{"compound": "NbMoCN", "space_group": "P3m1", "method": "PBE", "density of states within about 0.4 eV of the Fermi level [states/eV per atom]": 0.330}
{"compound": "Mg2Ag", "system": "(001) film, thickness of about 10 Å, with substitution of the outermost Mg by Cd", "method": "PBE+D4", "work function [eV]": 3.67}
{"compound": "PtPd", "space_group": "#12", "system": "(100) face, t_film = 9.1 Å", "method": "PBEsol", "density of states within about 0.2 eV of the Fermi level [states/eV per atom]": 2.167}
{"compound": "ZrTiGe2Si2", "space_group": "C2", "system": "(100) surface, 6.6 Å film", "method": "r²SCAN", "work function [eV]": 4.12}
{"compound": "Na4H3F", "space_group": "P4/mmm", "system": "(110) surface, 7.1 Å film", "method": "PBEsol+D3(BJ)", "electron affinity [eV]": 0.77}
{"compound": "ZrSiC2", "space_group": "#186", "system": "(10-10) face, t_film = 14.2 Å", "method": "PBEsol", "ionization energy [eV]": 3.24}
{"compound": "SnPt3S2Se6", "space_group": "P3m1", "system": "Sb substituting for Se (site 6 of 6), 1 in 24", "method": "LDA", "density of states within about 0.4 eV of the Fermi level [states/eV per atom]": 0.198}
{"compound": "beta-GaN", "system": "(110) face, t_film = 4.8 Å", "method": "PBE", "electron affinity [eV]": 4.09, "experiment": "GaN (wurtzite, P63mc): electron affinity 4.1 eV (298 K)"}